Calculated properties

When Mn3Fe5 in Cmmm is calculated with r2SCAN, the interband imaginary permittivity ε″ at 3 eV is 16 and the interband imaginary permittivity ε″ at 5 eV is 6.8. When Sc2NiPt in P4/mmm is calculated with r2SCAN, the interband imaginary permittivity ε″ at 0.5 eV is 20, the interband imaginary permittivity ε″ at 0.75 eV is 14, the interband imaginary permittivity ε″ at 1 eV is 15, the interband imaginary permittivity ε″ at 1.25 eV is 7.9, the interband imaginary permittivity ε″ at 1.5 eV is 7.5 and the interband imaginary permittivity ε″ at 2 eV is 6.7. When La2NiPt3In2 in P3m1 is calculated with r2SCAN, the interband imaginary permittivity ε″ at 0.5 eV is 91, the interband imaginary permittivity ε″ at 0.75 eV is 43, the interband imaginary permittivity ε″ at 1 eV is 24, the interband imaginary permittivity ε″ at 1.25 eV is 18, the interband imaginary permittivity ε″ at 1.5 eV is 15 and the interband imaginary permittivity ε″ at 2 eV is 12. We ran r2SCAN on BaIn in Cmcm and found that its interband imaginary permittivity ε″ at 0.5 eV is 20, its interband imaginary permittivity ε″ at 0.75 eV is 21, its interband imaginary permittivity ε″ at 1 eV is 29, its interband imaginary permittivity ε″ at 1.25 eV is 34, its interband imaginary permittivity ε″ at 1.5 eV is 23 and its interband imaginary permittivity ε″ at 2 eV is 20. We ran r2SCAN on Ti6AuAs2 in P-62m and found that its interband imaginary permittivity ε″ at 0.5 eV is 55, its interband imaginary permittivity ε″ at 0.75 eV is 39, its interband imaginary permittivity ε″ at 1 eV is 36, its interband imaginary permittivity ε″ at 1.25 eV is 40, its interband imaginary permittivity ε″ at 1.5 eV is 34 and its interband imaginary permittivity ε″ at 2 eV is 21. When Fe3Si in Pm-3n is calculated with r2SCAN, the interband imaginary permittivity ε″ at 0.5 eV is 61, the interband imaginary permittivity ε″ at 0.75 eV is 35, the interband imaginary permittivity ε″ at 1 eV is 22, the interband imaginary permittivity ε″ at 1.25 eV is 21, the interband imaginary permittivity ε″ at 1.5 eV is 25 and the interband imaginary permittivity ε″ at 2 eV is 28. When SrPtAuAl2 in P4/nmm is calculated with r2SCAN, the interband imaginary permittivity ε″ at 3 eV is 4.9 and the interband imaginary permittivity ε″ at 5 eV is 5.3. We ran r2SCAN on RhGa in P213 and found that its interband imaginary permittivity ε″ at 3 eV is 14 and its interband imaginary permittivity ε″ at 5 eV is 6.8. We ran r2SCAN on Ti2Au6Al in P42/mnm and found that its interband imaginary permittivity ε″ at 0.5 eV is 68, its interband imaginary permittivity ε″ at 0.75 eV is 49, its interband imaginary permittivity ε″ at 1 eV is 34, its interband imaginary permittivity ε″ at 1.25 eV is 24, its interband imaginary permittivity ε″ at 1.5 eV is 21 and its interband imaginary permittivity ε″ at 2 eV is 14. When Sc6Ni2Al in Immm is calculated with r2SCAN, the interband imaginary permittivity ε″ at 3 eV is 12 and the interband imaginary permittivity ε″ at 5 eV is 5.6. When ordered Mg2PtIn0.5Al0.5 in P-6m2 is calculated with r2SCAN, the interband imaginary permittivity ε″ at 3 eV is 8.7 and the interband imaginary permittivity ε″ at 5 eV is 6.0. When Na2MgRhO4 in P2/m is calculated with r2SCAN, the interband imaginary permittivity ε″ at 3 eV is 1.5 and the interband imaginary permittivity ε″ at 5 eV is 6.9. When AgBiIn4Se8 in R3m is calculated with r2SCAN+rVV10, the interband imaginary permittivity ε″ at 3 eV is 7.5 and the interband imaginary permittivity ε″ at 5 eV is 9.6. When Zr3Ni in P4/mmm is calculated with r2SCAN, the interband imaginary permittivity ε″ at 0.5 eV is 102, the interband imaginary permittivity ε″ at 0.75 eV is 72, the interband imaginary permittivity ε″ at 1 eV is 56, the interband imaginary permittivity ε″ at 1.25 eV is 44, the interband imaginary permittivity ε″ at 1.5 eV is 37 and the interband imaginary permittivity ε″ at 2 eV is 22. When ordered Sr0.5Ca0.5LaS2 in P2/m is calculated with r2SCAN+rVV10, the interband imaginary permittivity ε″ at 0.5 eV is 2.7, the interband imaginary permittivity ε″ at 0.75 eV is 5.3, the interband imaginary permittivity ε″ at 1 eV is 4.9, the interband imaginary permittivity ε″ at 1.25 eV is 1.7, the interband imaginary permittivity ε″ at 1.5 eV is 1.1 and the interband imaginary permittivity ε″ at 2 eV is 1.7. When MgHfPd2Bi2 in I-42d is calculated with r2SCAN, the interband imaginary permittivity ε″ at 0.5 eV is 16, the interband imaginary permittivity ε″ at 0.75 eV is 13, the interband imaginary permittivity ε″ at 1 eV is 12, the interband imaginary permittivity ε″ at 1.25 eV is 14, the interband imaginary permittivity ε″ at 1.5 eV is 16 and the interband imaginary permittivity ε″ at 2 eV is 18.